DFT results

According to HSE06, IrNb2Ta2 in #69 has a volume of 17.1 Å^3/atom.
According to PBEsol, a neutral vacancy on the vanadium sublattice (v_V) in VNb2TaN4 in #187 (pure-element reservoirs, 32-atom supercell) has an energy of formation of 4.33 eV.
At the PET-OMat-S+D3(BJ) (machine-learned potential) level, Hg6CdSeTe6 in #44 shows a bulk modulus B of 40 GPa.
According to r2SCAN, Al2La8Ge (001) in #12 (13.4 Å thin film) has a WF of 2.70 eV.
At the r2SCAN level, a neutral S vacancy (site 2 of 7) in a sheet of Hf4S7Se (36-atom cell) shows a calculated largest energy gap near the Fermi level of 1.465 eV and a calculated HOMO-LUMO energy gap ΔEHL of 0.000 eV.
At the RS-DDH level, Pb substituting for Sn (site 4 of 5) in Sn5Ge3O8 in Pmm2 (1 in 10) shows a calculated largest energy gap near the Fermi level of 0.805 eV and a calculated HOMO-LUMO energy gap ΔEHL of 0.805 eV.
According to HISS, TiSbTe (100) in #71 (11.1 Å thin film) has a calculated band-gap energy of 0.00 eV.
At the r2SCAN level, ZnMgSr in #129 shows a lattice constant a of 4.589 Å, a lattice parameter c of 7.999 Å, a D_calc of 3.496 g cm⁻³, an average nearest-neighbor distance of 3.049 Å and a minimum interatomic distance of 2.874 Å.
At the r2SCAN level, CaBaC2O6 in #11 shows a ΔEf of -2.47 eV atom⁻¹.
At the HSE06 level, Sn2GeSi11 in #1 shows an electronic DOS in a window of about ±0.4 eV centered on the Fermi energy of 0.085 states/eV per atom.
At the rev-vdW-DF2 level, neutral interstitial H (H_i) in SnHf2GeO8 in #10 (24-atom simulation cell) shows a calculated largest energy gap near the Fermi level of 2.209 eV and a calculated HOMO-LUMO energy gap ΔEHL of 0.000 eV.
At the r2SCAN level, PtYP (11-20) in #187 (8.2 Å thin film) shows an average nearest-neighbor distance of 2.522 Å, a vertical distance between the film's topmost and bottommost nuclei of 6.221 Å and a minimum interatomic distance of 2.308 Å.
According to HISS, a (10-10)-oriented film of Ag6LaBa2 (t_film ≈ 7 Å, surface ∥ parent {11-20}_hex, Au replacing the outermost Ag) has a WF of 2.81 eV.
According to r2SCAN, a neutral vacancy on the Nb sublattice (V_Nb) (site 1 of 2) in MoNb3N4 in #187 (32-atom simulation cell) has a mean radial displacement of the defect's first coordination shell (positive outward) of 0.044 Å and a displacement d_max of the most displaced host atom of 0.079 Å.
According to LAK, Mn4NbZr in #164 has a calculated band-gap energy of 0.00 eV.
According to r2SCAN, an In-for-Zn substitution (In_Zn) in ordered Cd0.75Zn0.25Se in #215 (1 out of 4) has a calculated largest energy gap near the Fermi level of 0.984 eV and a calculated HOMO-LUMO energy gap ΔEHL of 0.000 eV.